Crystal  Symmetry  Method  Result
Pt3YZn2  P63/mmc, #194  r2SCAN  Fermi-level density of states g(E_F) in the presence of SOC 0.38 per eV per atom; SOC-corrected cohesive energy 4.61 eV/atom
Cs2AgCrI6  Fm-3m  r²SCAN+U+rVV10  mean combined spin moment of each Cr atom and the polarization it induces 3 Bohr magnetons
BiMg2Sn  P4/mmm, #123  r²SCAN+rVV10  Bi-site V_zz -38.8 ×10²¹ V/m²; η_Q(Bi) 0.00; absolute value of eQV_zz/h at the bismuth nucleus 396 MHz; highest Bi NQR frequency 66.0 MHz
N2SSc3  P-3m1, #164  r2SCAN  unscreened free-electron (Drude) plasma energy 3.82 eV; minimum unscreened plasma energy over polarizations 1.75 eV; energy of the lowest-lying plasmon 14.29 eV; interband transition threshold 0.73 eV; LSPR quality factor −ε′/ε″ (λ = 633 nm) 0.07; solar-weighted absorptance of an optically thick sample 59 %
MnRh5Zn2  I4/mmm  r2SCAN  absolute value of eQV_zz/h at the zinc nucleus 4.17 MHz; highest Zn NQR frequency 1.25 MHz
Ba3InSr6  P21/m, #11  r2SCAN  average QTAIM atomic volume of Ba 64.3 Å3; average QTAIM atomic volume of Sr 47.9 Å3; average QTAIM atomic volume of In 68.8 Å3
AuGe2LaMg  I-4m2, #119  r2SCAN  La 5d PDOS at E_F (states/eV/La atom) 0.96; La 4f PDOS at E_F (states/eV/La atom) 0.19; Au 5d PDOS at E_F (states/eV/Au atom) 0.15; Ge 4s PDOS at E_F (states/eV/Ge atom) 0.10; Ge 4p PDOS at E_F (states/eV/Ge atom) 0.37
Hf9Mo4S  P63/mmc  r2SCAN  Fermi-level density of states g(E_F) in the presence of SOC 0.73 per eV per atom
Au4Si2Sr3  C2/m, #12  r2SCAN  intensity reflection coefficient at 450 nm 54 %; intensity reflection coefficient at 550 nm 59 %; intensity reflection coefficient at 633 nm 55 %; intensity reflection coefficient at 650 nm 56 %
Ba2Pt6SiB  R-3m  r2SCAN  density of electronic states at ε_F 0.33 per eV per atom
C12H24Br2CaN6O7  C2, #5  r²SCAN+rVV10  band-gap shift per unit pressure 38.1 meV/GPa; theoretical hydrostatic deformation potential of the gap (dE_g/dlnV) -0.65 eV; theoretical logarithmic volume derivative of the minimum direct bandgap 0.69 eV; inverse volume compressibility 16.9 GPa
Mg3Zr3N  Fd-3m  r2SCAN  ΔE_f -0.5 eV/atom